First-principles data

Task: estimate the HSE06 at r²SCAN's lattice result for In on Si's site next to interstitial F in diamond cubic Si (Fd-3m) (charge 0, C1 but nearly Cs symmetry).
Answer: length of the F–Si bond at the defect center in a supercell of 64 lattice sites with single-k-point sampling 1.648 Å

Task: estimate the r²SCAN result for V_Hf-F_O in HfSiO4 (I4_1/amd) (charge -3, Cs symmetry).
Answer: F–Si bond length at the defect 1.617 Å and total spin moment m_spin 0 Bohr magnetons

Task: estimate the PBEsol at r²SCAN's lattice result for P_C-F_C in 4H-SiC (4H polytype, charge 0, C1 symmetry) (remark: the structure may be metastable in r2SCAN).
Answer: F–Si bond length at the defect 1.628 Å

Q: What does r²SCAN+rVV10 give for an F atom (bonded to Si of the surface) of reacted CF2 (split into CF (on Co and Si) and F (on Si)) on Si-terminated bare CoSi2(111) surface (outermost trilayer Si-Co-Si) (coverage 0.91 per nm²) (remark: other products may be lower)?
A: The F(adsorbate)-Si(surface) bond distance is 1.59 Å and the Δz above the uppermost heavy atom of the adsorbate-free surface is 2.2 Å.

Q: What does r²SCAN+rVV10 give for an F atom (in F2Si; bonded to Si; one of 2 alike) of reacted SiF2 (inserted into a surface Si-O bond) on amorphous SiO2 with 4.1 OH groups/nm² (coverage 0.69 per nm²) (remark: one small patch, and a learned potential made the glass; the surface is metastable, as it has a lower form; other products may be lower)?
A: The F–Si bond length is 1.58 Å and the Δz above the uppermost heavy atom of the adsorbate-free surface is 1.5 Å.

Q: What does r²SCAN+rVV10 give for an F atom (in F3Si; bonded to Si, and to W of the surface; one of 2 alike) of reacted SiF4 (split into F3Si (on W) and F (on W)) on clean W(110) (coverage 0.88 per nm²) (remark: other products may be lower)?
A: The F–Si bond length is 1.66 Å, the F(adsorbate)-W(surface) bond distance is 2.41 Å and the Δz above the uppermost heavy atom of the adsorbate-free surface is 2.4 Å.